First-principles data

With r2SCAN on HSE06 geometries, we obtain for a H–Cl defect pair (H_i–Cl_O) in alpha-Al2O3 (charge +1, spin 1/2, about C1 symmetry, nucleus: O with 4 Al at 1.78 to 1.97 Å, 2.09 Å from the atom with the most spin) (remark: this charge is never the stable one) a ¹⁷O quadrupole coupling constant of 1.93 MHz and a Voronoi spin population of the atom of 0.051 electrons. Calculations on B on Si's site next to C on O's site in α-quartz SiO2 [P3221] (charge -1, spin 1, about C1 symmetry, nucleus: O with 1 B at 1.47 Å and 1 Si at 1.58 Å, 2.48 Å from the atom with the most spin) with r2SCAN on HSE06 geometries yield a ¹⁷O quadrupole coupling constant of -5.71 MHz and a Voronoi spin population of the atom of 0.053 electrons. Calculations on a vacancy–Y defect pair (VO–YHf) in monoclinic HfO2 (charge 0, spin 1/2, on the O site with 3 Hf at a mean 2.08 Å, about C1 symmetry, nucleus: O with 2 Hf at 2.02 to 2.04 Å and 1 Y at 2.23 Å, 3.68 Å from the atom with the most spin) with r2SCAN on HSE06 geometries yield a ¹⁷O quadrupole coupling constant of 1.40 MHz and a Voronoi spin population of the atom of 0.029 electrons.